Formula & Case & Method & Remark & Result \\
\hline
a-InZnO (In:Zn = 2:1) & In atom (bonded to 5 O; to 4 O without the defect; 2.87 Å from the defect) at interstitial H (charge +1; as a hydroxyl; nearest metals In at 2.6 Å, In at 2.7 Å, In at 2.8 Å, In at 2.9 Å and In at 3.0 Å) & DFT-r2SCAN & such values missed their lab check, which had only other elements; a learned potential made the glass & ¹¹⁵In quadrupolar coupling constant C_Q 200 MHz; η$_{Q}$ 0.84 \\
aqueous cleavage of the Al-O bond of Al(OH)2(H2O)-OSi(OH)3 (a cluster model of a silicate of Al) by oxalic acid & extra explicit waters: 3, etchant: 1 M, path: new group binds to the metal first & ωB97M-V/SMD//B3LYP-D4 & this method missed its lab check; includes the metal's uptake of water; the metal may hold too few waters; forms with a further bridge, which can be much lower, were left out & Gibbs free energy change from the separated reactants to the product complex at 25 °C -66.3 kJ/mol \\
monoclinic ZrO$_{2}$ & Sc$_{Zr}$ center, charge 0, spin 1/2, about C1 symmetry, nucleus: O with 2 Zr at 2.17 to 2.26 Å and 1 Sc at 2.20 Å, with the most spin & r²SCAN on HSE06 geometries & a lower, rearranged state exists; in a test radical the isotropic part was over 25% off the all-electron value & ¹⁷O isotropic hyperfine coupling constant -83.3 MHz; uniaxial hyperfine constant b of the oxygen-17 nucleus (A∥ = a + 2b) -108 MHz \\
BP (space group F-43m) doped with 6.7×10²⁰ cm⁻³ Ge occupying 1.56% of the P sublattice & periodically doped with neutral impurities, r2SCAN cell parameters from before doping, excluding SOC & LAK on r²SCAN geometries & not checked against measurements & Fermi level position below the valence band maximum 0.213 eV; Fermi level position below the conduction band minimum 1.878 eV \\
β-Si$_{3}$N$_{4}$(0001) surface with 6.0 NH$_{2}$/nm² and 6.0 NH/nm² & reaction N-GaMe2* + NH3 + NH3 → N-GaMe(NH2)* + CH4 + NH3 (co-reactant's ligand exchange; following N-H* + GaMe3 → N-GaMe2* + CH4; the grafted Ga is bonded to one N and one NH2 of the surface), calculated in a cell of 1.50 square nanometers & r²SCAN+rVV10 & other bonds change too & top of the slab's occupied states referenced to vacuum after the step once any gaseous product has left -4.31 eV; slab LUMO energy relative to vacuum after the reaction step (any gaseous product removed) -0.73 eV; shift in the cell's dipole toward the vacuum after the step and purge of any gaseous product, referenced to the pre-step surface 0.26 e Å \\
gas-phase oxidative addition Ir(C2H4)Cp + HBr → IrH(C2H4)CpBr & - & PW6B95-D3(BJ)//ωB97X-D3(BJ) & the same calculation in ωB97M-V missed its lab check on transition metals' reaction enthalpies & ΔH of reaction at 298 K -203.5 kJ/mol \\
Rh_i in amorphous Al$_{2}$SiO$_{5}$ & ground-state site in each structural model, averaged over models & PBEsol on r²SCAN geometries & not checked against measurements; a learned potential made the glass & (3+/2+) thermodynamic transition level above the valence band edge 0.19 eV; (0/-) thermodynamic transition level above the valence band edge 2.27 eV \\
Si$_{3}$H$_{8}$/NiSi$_{2}$(111) (Si termination, PF$_{3}$ precoverage 1.7 nm⁻²) & 1.15 nm² of surface per periodic cell & optB88-vdW//rev-vdW-DF2 & the same calculation in rev-vdW-DF2 missed its lab check on clean surfaces & adsorption energy ΔE$_{ads}$ (exothermic negative) -0.77 eV; ΔE$_{ads}$ relative to the clean surface (positive = weaker adsorption) -0.13 eV \\
Ru(10$\bar{1}$0) whose terrace holds 4.4 F atoms per nm² & etch step *RuF4 + *F → RuF5(g) (the Ru is an adatom, and takes F from the terrace), simulation cell with a 0.92 nm² cross-section parallel to the surface & rev-vdW-DF2//r²SCAN+rVV10 & not checked against measurements; its electronic state is in doubt; other bonds change too; r2SCAN+rVV10's magnetism here may be an artefact & reaction energy with the adsorbed products as the final state 0.15 eV \\
a 6-atom Zn cluster on bare RuO2(110) & unreacted with the surface & DFT-PBEsol & the same calculation in r2SCAN+rVV10 missed its lab check; the slab's magnetism may be an artefact & energy change on going from the flat-lying to the heaped or upright form 0.44 eV \\
adsorbed Al(acac)(CH$_{3}$)$_{2}$ on molybdenum (111) & acac: acetylacetonate & detailed balance with unit sticking on optB88-vdW//rev-vdW-DF2 & the same calculation in rev-vdW-DF2 missed its lab check on binding energies & log10 of the rate constant for desorption in s⁻¹ at 200 °C -14.5; log10 of the rate constant for desorption in s⁻¹ at 300 °C -8.4; log10 of the rate constant for desorption in s⁻¹ at 400 °C -4.1 \\
SiF$_{3}$-CH$_{2}$Cl cluster (modelling a low-k film, as deposited or after a plasma) undergoing H$_{3}$O⁺-assisted hydrolysis of its Si-C bond in water & 3 extra explicit H2O, [etchant] = 1 M, associative pathway & ωB97M-V/C-PCM//B3LYP-D4 & this method missed its lab check; probably too high, as the hydronium must stay beside the bond & complexation free energy at 25 °C (reactant complex minus separated reactants) 40.8 kJ/mol; ΔG‡(TS1) vs. separated reactants (Si–O formation + H transfer, 25 °C) 106.5 kJ/mol; Gibbs free energy of the intermediate (adduct) relative to the separated reactants at 25 °C 86.5 kJ/mol; ΔG‡_TS2 vs. infinitely separated reactants, Si-O formation, Si-C scission and H transfer, 25 °C 194.4 kJ/mol; Gibbs free energy change from the separated reactants to the product complex at 25 °C -46.2 kJ/mol \\
adsorbate-free Cu(111) & Cl atom (bonded to 3 Cu of the surface; one of 2 alike) of the adsorbed product of the step MoCl4* → MoCl3* + Cl* (earlier: MoCl5 dissociates at its bond to Cl), adsorption density 1.14 nm⁻² & PBEsol ΔSCF on r²SCAN+rVV10 geometries & not checked against measurements; the product may have lower forms & BE(Cl 2p3/2) + Φ(adsorbate-free surface) − BE(Cl 2p3/2, Cl bonded to H in HCl gas) -4.10 eV \\
aluminum grain boundary diffusion in fcc rhodium at the Σ9 (221)[1$\bar{1}$0] symmetric tilt GB & - & DFT-PBEsol & the same calculation in r2SCAN missed its lab check & energy penalty for substitutional occupancy by Al relative to its most stable state there 0.00 eV; energy of the Al–vacancy pair on the Rh lattice sites above the Al ground-state configuration there 1.35 eV; relative energy of the Al interstitial or interstitialcy, referenced to the most stable Al state there 1.01 eV \\
O_i near the amorphous SiO$_{2}$/amorphous InGaZnO$_{4}$ interface, model 2 & 0.4 Å deep in the amorphous SiO$_{2}$ measured from interface #2, number of bonds: 2 to O for charge +2 e, 1 to Si and 2 to Zn for charge -2 e & DFT-r2SCAN & one site in one model; the same calculation in HSE06 missed its lab check & +2/+1 trap level above the valence band edge of amorphous InGaZnO$_{4}$ 0.20 eV; +1/0 trap level above the valence band edge of amorphous InGaZnO$_{4}$ 0.42 eV \\
gaseous GaS & name: gallium monosulfide & binary-encounter-Bethe (BEB) theory on Hartree-Fock orbitals with an ωB97M-V threshold & this method missed its lab check & maximum total electron ionization cross section σ$_{max}$ 7.55 Å² \\
fluorinated ($\bar{1}$11) surface of monoclinic HfO$_{2}$ with 18.3 F atoms per nm² & C atom (bonded to O and Co; C-O 1.14 Å, C-Co 1.73 Å) of intact adsorbed CoCp(CO)2, adsorption density 0.76 nm⁻² & r²SCAN+rVV10 & the surface is metastable, as it has a lower form; a bond of the surface opens & perpendicular height above the outermost heavy atom of the adsorbate-free substrate 2.6 Å \\
normal spinel MgAl$_{2}$O$_{4}$ & Zn$_{i}$ center & DD-RSH-CAM & a lower state may be missing; this method missed its lab check & most positive thermodynamically stable charge state 2 e; lowest thermodynamically stable charge state -2 e \\
gaseous ReO3Cl & name: chlorotrioxorhenium & binary-encounter-Bethe (BEB) theory on G0W0 levels//ωB97X-D3(BJ) & not checked against measurements & Maxwellian electron-impact ionization rate coefficient at T$_{e}$ = 2 eV 9.4e-17 m³/s; Maxwellian electron-impact ionization rate coefficient at T$_{e}$ = 3 eV 1.2e-15 m³/s; Maxwellian electron-impact ionization rate coefficient at T$_{e}$ = 5 eV 1e-14 m³/s; Maxwellian electron-impact ionization rate coefficient at T$_{e}$ = 10 eV 6.5e-14 m³/s \\
the gas-phase protolysis RuCl3F + HF → RuCl2F2 + HCl & - & ωB97X-D3(BJ) & - & length of the hydrogen–fluorine bond that reacts in the second reactant 0.93 Å; Mayer bond index for the H-F bond that reacts in the second reactant 0.97 \\
F on N's site with added H near the interface of Si3N4 on the polar faces of GaN & 1.2 Å into the GaN from interface 1, the Ga face, (0001), of GaN against Si3N4 & TASK & one site in one model; shallow levels aren't counted; its depth differs with its charge & most stable defect charge state with the Fermi energy at the valence-band maximum of GaN 3 e; equilibrium charge state with E$_{F}$ at the conduction band edge of GaN 1 e \\
amorphous In-Ga-Zn-O (In:Ga:Zn = 1:4:1) & O atom (bonded to 1 In, 2 Ga and 1 Zn; 2.82 Å from the defect) at interstitial H (charge -1; as H on metal; nearest metals Ga at 1.6 Å, Ga at 2.1 Å, In at 3.1 Å, Ga at 3.3 Å and Ga at 3.4 Å) & DFT-r2SCAN & such values missed their lab check; a learned potential made the glass; usually not the lowest form at this charge; includes a lasting rearrangement of the glass; the sign means little, as η is near 1 & ¹⁷O quadrupole coupling C_Q (eQV_zz/h) 1.15 MHz; η$_{Q}$ 0.99 \\
H/Si$_{0.5}$Ge$_{0.5}$(100)-(2×1) at a coverage of one H on each dimer atom & etch step (*Si)2SiH2 → the surface without it + SiH2(g) (SiH2 leaving; once the site has reacted with 1 H2), reacting Si initially bonded to two H (1.49, 1.49 Å) and two Si (2.35, 2.35 Å), breaking the 2.35 Å bond, cell area 1.22 nm² & r²SCAN+rVV10 & one random arrangement of the alloy & shift in the out-of-plane dipole per cell relative to the pre-step surface (positive toward vacuum, after reaction and loss of any volatile product) -0.04 e Å \\
interstitial H near the interface of SiO2 on relaxed Si0.75Ge0.25(001) & 0.2 Å into Si$_{0.75}$Ge$_{0.25}$ from interface 1, Si coordination 2 (charge +1) and 1 (charge -1) & HISS & one site in one model; its depth differs with its charge; the same calculation in HSE06 missed its lab check & energy of the +1/-1 transition level relative to the valence-band edge of Si$_{0.75}$Ge$_{0.25}$ 0.94 eV \\
a-InGaO (In:Ga = 1:2) & O atom (neighbours Ga at 1.95 Å (which has 5 O), In at 2.14 Å (5 O), In at 2.23 Å (6 O)), defect-free, melt-quenched sample 5, broadened by 1 eV, energy scale aligned to the experimental peak of ZnO & LAK with a full core hole on r²SCAN geometries & such values missed their lab check; a learned potential made the glass & O K-edge absorption onset at a cross section of 0.25 Mb 531.35 eV; normalized first moment of the O K-edge XAS spectrum over 528–548 eV 538.32 eV; position of the 1st of 3 absorption peaks at the O K edge 534.4 eV; energy position of oxygen K-edge XANES peak 2 of 3 538.4 eV; position of the 3rd of 3 oxygen K-edge X-ray absorption peaks 545.2 eV \\
(100) facet of LiF & reaction Li* + F* + DME(g) → Li vacancy + LiF(DME)(g) (DME = 1,2-dimethoxyethane) at a top Li atom (originally bonded to 5 F), simulation cell with a 1.18 nm² cross-section parallel to the surface & ωB97M-V//r²SCAN+rVV10 & not checked against measurements & overall reaction energy per removed atom 2.85 eV \\
the reaction Ti(CH3NCH2)(N(CH3)2)2(Cp)* → Ti(N(CH3)2)2(Cp)* + CH3NCH2* on Si-terminated TiSi(210) (axes b < c < a) & - & RPBE//rev-vdW-DF2 & the barrier may be too low, as DFT didn't follow the whole path & energy barrier for the surface reaction from the adsorbed initial state 0.09 eV \\
fluorine at the Σ3 (111) coherent twin boundary with a [1$\bar{1}$0] tilt axis in fcc aluminum & on Al sites, solute coverage 1.21 atoms/nm² & PBEsol + Landauer transport & the same calculation in r2SCAN missed its lab check on pure metals' clean boundaries; the solute hardly binds there; the solute's site lies off the boundary plane; may not be converged & solute-induced increase in specific grain boundary resistance 0.056 fΩ m²; AR 0.188 fΩ m²; R̄ 21.7 %; G/A (Landauer) 1.153 ×10¹⁵ S/m² \\
a-InGaO (In:Ga = 2:1) & In atom (bonded to 6 O; to 5 O without the defect; 2.76 Å from the defect) at interstitial H (charge -1; as a hydroxyl; nearest metals In at 2.6 Å, In at 2.8 Å, In at 2.8 Å, In at 2.8 Å and Ga at 2.8 Å) & DFT-r2SCAN & such values missed their lab check, which had only other elements; a learned potential made the glass; metals trap two of the electrons, and in HSE06 such forms are almost never as stable as charge +1; includes a lasting rearrangement of the glass & ¹¹⁵In quadrupolar coupling constant C_Q 118 MHz; η$_{Q}$ 0.37 \\
a-InZnO (In:Zn = 1:3) & Zn atom (neighbours O at 1.94, 1.97 and 2.20 Å; H at 1.61 Å; nearest metal Zn at 2.76 Å; 1.61 Å from the defect) at interstitial H (charge -1; as H on metal; nearest metals Zn at 1.6 Å, In at 1.9 Å, Zn at 2.7 Å, Zn at 3.0 Å and Zn at 3.1 Å) & r²SCAN ΔSCF & not checked against measurements; a learned potential made the glass; usually not the lowest form at this charge; without the cell's charged background, about 0.2 eV higher per unit of positive charge & ΔBE(Zn 2p) relative to the Zn mean in the defect-free film 0.33 eV \\
a-InZnO (In:Zn = 1:1) & O atom (bonded to 2 In and 1 Zn; 3.41 Å from the defect) at an O vacancy with one H 2.0 Å away (charge -1; as H on metal; the missing O was bonded to 1 In and 3 Zn; the metals nearest to the vacant site are In at 1.6 Å, Zn at 1.9 Å, Zn at 2.1 Å, Zn at 2.6 Å and Zn at 3.3 Å) & HSE06 on r²SCAN geometries & such values missed their lab check; a learned potential made the glass; it may ionize in a larger cell; metals trap two of the electrons, and in HSE06 such forms are almost never as stable as charge +1 & ¹⁷O quadrupole coupling C_Q (eQV_zz/h) 5.70 MHz \\
the reaction Al(CH3)3* → Al(CH3)2* + CH3* on Al-terminated γ-TiAl(110) precovered with 4.4 N(CH3)2 per nm² & 1.37 nm² cell & rev-vdW-DF2 & the saddle has no imaginary mode on a rigid slab; the layer rearranges into a higher form than its reference, and a lower one may exist & TS Al···C distance (bond cleavage) 2.41 Å; net Bader charge on the adsorbate in the activated complex -0.11 e; zero-point energy contribution to the forward activation barrier 0.05 eV \\